DFT results

compound, case, method, remark, result
α-cristobalite SiO2(101) at a hydroxyl coverage of 4.9 nm⁻² (one OH per silanol Si), "reaction O-H* + BCl3 + NH3 → O-BCl2* + NH3·HCl (first ligand exchange), cell area 1.63 nm²", HSE06-D3(BJ)//r²SCAN+rVV10 with a ωB97M-V cluster correction, r2SCAN+rVV10 missed its lab check on barriers; a higher saddle may lie on the way; the saddle covers only a later part of the step, forward barrier relative to the initial state of the path 0.19 eV; relative energy of the TS (separated reactants = 0) -2.29 eV
otherwise H-passivated Ge(110) surface, "reaction SiCl3* + H* → SiCl2* + HCl(g) (elimination from an adsorbed fragment; the group's Cl leaves with the other site's H) at two bonded surface atoms (Ge-SiCl3 and Ge-H), 1.36 nm² supercell", RPBE//r²SCAN+rVV10, "not checked against measurements; a state with two lone dangling bonds may have a lower, spin-polarized form", "E_a 2.17 eV; ΔE‡_overall, largest rise from any state to a subsequent one, desorption step included 2.17 eV"